Mg₂GeTe₄ (space group Pnma) (temperature: 900, bands: hse06, carriers: holes, doping: 19) was studied in perturbation theory (r2SCAN), where its electronic contribution to the dielectric constant as entered in AMSET equals 8.4.
TlRh₅S₈ (space group P1̄) (temperature: 600, bands: hse06, carriers: holes, doping: 19) was studied in perturbation theory (r2SCAN), where its electronic contribution to the dielectric constant as entered in AMSET equals 17.4.
stannite Cu₂ZnSiTe₄ (space group I4̄2m) (temperature: 600, bands: hse06, carriers: holes, doping: 19) was studied in perturbation theory (r2SCAN), where its electronic contribution to the dielectric constant as entered in AMSET equals 11.1.
Within perturbation theory (r2SCAN), ZnSnO₂ (space group C2/m) is found to have an electronic contribution to the dielectric constant as entered in AMSET of 5.9.
Te₇S₂ (space group C2) was studied in perturbation theory (r2SCAN), where its electronic contribution to the dielectric constant as entered in AMSET equals 18.5.
Within perturbation theory (r2SCAN), RbGe₃As₃ (space group Pnma) (temperature: 300, bands: hse06, carriers: holes, doping: 19) is found to have an electronic contribution to the dielectric constant as entered in AMSET of 8.4.
Within perturbation theory (r2SCAN), zinc diarsenide (space group P4₁2₁2) (temperature: 600, bands: hse06, carriers: electrons, doping: 19) is found to have an electronic contribution to the dielectric constant as entered in AMSET of 10.7.
Within perturbation theory (r2SCAN), IrGaSi (space group Aea2) (temperature: 900, bands: hse06, carriers: electrons, doping: 19) is found to have an electronic contribution to the dielectric constant as entered in AMSET of 20.3.
Ag₂HgSiTe₄ (space group I4̄) (temperature: 600, bands: hse06, carriers: holes, doping: 19) was studied in perturbation theory (r2SCAN), where its electronic contribution to the dielectric constant as entered in AMSET equals 10.8.
Ra2YBiO6 (space group Fm-3m) (temperature: 900, bands: hse06, carriers: electrons, doping: 19) was studied in perturbation theory (r2SCAN), where its electronic contribution to the dielectric constant as entered in AMSET equals 4.4.
Cs₄HgGa₁₂Sb₆P₄ (space group I4̄3m) (temperature: 900, bands: hse06, carriers: electrons, doping: 19) was studied in perturbation theory (r2SCAN), where its electronic contribution to the dielectric constant as entered in AMSET equals 14.6.
Hg₂AsP₃ (space group P2₁) (temperature: 600, bands: hse06, carriers: holes, doping: 19) was studied in perturbation theory (r2SCAN), where its electronic contribution to the dielectric constant as entered in AMSET equals 12.3.
RbNbSe₃ (space group P2₁2₁2₁) (temperature: 600, bands: hse06, carriers: electrons, doping: 19) was studied in perturbation theory (r2SCAN), where its electronic contribution to the dielectric constant as entered in AMSET equals 9.1.
CdTe2 (space group Pa-3) (temperature: 900, bands: hse06, carriers: electrons, doping: 19) was studied in perturbation theory (r2SCAN), where its electronic contribution to the dielectric constant as entered in AMSET equals 12.6.
Within perturbation theory (r2SCAN), NaTaSe₂ (space group P6₃/mmc) (temperature: 300, bands: hse06, carriers: holes, doping: 19) is found to have an electronic contribution to the dielectric constant as entered in AMSET of 11.2.
Within perturbation theory (r2SCAN), Te₈S (space group C2) (temperature: 900, bands: hse06, carriers: electrons, doping: 19) is found to have an electronic contribution to the dielectric constant as entered in AMSET of 23.7.
Ba₂AuBi (space group Fm3̄m) was studied in perturbation theory (r2SCAN), where its electronic contribution to the dielectric constant as entered in AMSET equals 17.4.
alpha-germanium monotelluride (temperature: 900, bands: hse06, carriers: electrons, doping: 19) was studied in perturbation theory (r2SCAN), where its electronic contribution to the dielectric constant as entered in AMSET equals 31.2.
Sr3Hg3Sb4 (space group I-43d) (temperature: 300, bands: hse06, carriers: electrons, doping: 19) was studied in perturbation theory (r2SCAN), where its electronic contribution to the dielectric constant as entered in AMSET equals 25.1.
Sn₂GeTe₃ (space group P3m1) (temperature: 600, bands: hse06, carriers: electrons, doping: 19) was studied in perturbation theory (r2SCAN), where its electronic contribution to the dielectric constant as entered in AMSET equals 42.2.
Within perturbation theory (r2SCAN), disilicon carbide (space group P4₂/ncm) (temperature: 900, bands: hse06, carriers: holes, doping: 19) is found to have an electronic contribution to the dielectric constant as entered in AMSET of 9.2.
Sr₃SnI₂ (space group C2/c) was studied in perturbation theory (r2SCAN), where its electronic contribution to the dielectric constant as entered in AMSET equals 8.6.
Cu6HgTi2Se8 (space group P-4m2) (temperature: 300, bands: hse06, carriers: electrons, doping: 19) was studied in perturbation theory (r2SCAN), where its electronic contribution to the dielectric constant as entered in AMSET equals 8.6.
Within perturbation theory (r2SCAN), Sn₂As₃P (space group Cm) (temperature: 900, bands: hse06, carriers: holes, doping: 19) is found to have an electronic contribution to the dielectric constant as entered in AMSET of 14.7.
BiScTe₃ (space group C2/c) (temperature: 600, bands: hse06, carriers: holes, doping: 19) was studied in perturbation theory (r2SCAN), where its electronic contribution to the dielectric constant as entered in AMSET equals 14.6.
Within perturbation theory (r2SCAN), Ba4Zn4Sn18Ge (space group I-43m) (temperature: 600, bands: hse06, carriers: holes, doping: 19) is found to have an electronic contribution to the dielectric constant as entered in AMSET of 26.5.
PbLaInTe3 (space group Imm2) (temperature: 600, bands: hse06, carriers: holes, doping: 19) was studied in perturbation theory (r2SCAN), where its electronic contribution to the dielectric constant as entered in AMSET equals 14.7.
Ba₂SrC₄N₂ (space group P2₁/c) (temperature: 900, bands: hse06, carriers: electrons, doping: 19) was studied in perturbation theory (r2SCAN), where its electronic contribution to the dielectric constant as entered in AMSET equals 4.6.
stannite Cu₂HgSiTe₄ was studied in perturbation theory (r2SCAN), where its electronic contribution to the dielectric constant as entered in AMSET equals 13.6.
tungsten diselenide (space group P6₃/mmc) (temperature: 600, bands: hse06, carriers: holes, doping: 19) was studied in perturbation theory (r2SCAN), where its electronic contribution to the dielectric constant as entered in AMSET equals 11.7.
Within perturbation theory (r2SCAN), MgZnSb₄ (space group F222) (temperature: 600, bands: hse06, carriers: holes, doping: 19) is found to have an electronic contribution to the dielectric constant as entered in AMSET of 18.1.
ZnSb₂ (space group Pna2₁) was studied in perturbation theory (r2SCAN), where its electronic contribution to the dielectric constant as entered in AMSET equals 12.8.